Simulation summary

r2SCAN+rVV10 predicts that La2SnO2S3 in Pnma has a density of 5.33 g cm⁻³, a decomposition energy (negative if stable) of -32 meV per atom and an atomisation energy per atom of 5.77 eV/atom. Measurements on La2SnO2S3 (orthorhombic) find a density of 5.37 g/cm³ (single crystal, calculated from lattice parameters).
r2SCAN gives the (100) surface of Ba16PrAg8Sc7O32 in I4/mmm a specific surface energy of 0.89 J/m2.
r2SCAN+rVV10 gives F<sub>6</sub>PbZn in R-3 a magnetization M of 0.00 Bohr magnetons per atom.
r2SCAN+U+rVV10 predicts that the (110) surface plane of MoNb<sub>3</sub>O<sub>8</sub> in Cm has a specific surface energy of 0.91 J/m2.
r2SCANh gives In<sub>16</sub>O<sub>48</sub>PrSc<sub>15</sub> in R3 a formation energy from the elements of -2.82 eV/atom.
r2SCAN predicts that InMg<sub>5</sub> in R32 has a formation energy from the elements of -0.06 eV/atom.
r2SCAN predicts that a V<sub>Nb</sub><sup>×</sup> center in GaNb<sub>7</sub> in Im-3m has a vacancy-induced change in total magnetic moment of 0.00 Bohr magnetons.
r2SCAN gives NNiTi<sub>3</sub> in Cmcm an equilibrium crystal shape (ECS) elongation of 1.05, an equilibrium morphology flatness of 1.04, a surface area fraction of the dominant form on the equilibrium crystal shape of 35 %, an area-averaged γ of the equilibrium crystal shape (ECS) of 2.34 J/m2, a 5 nm particle formation energy of -0.824 eV/atom and an ECS sphericity of 0.94.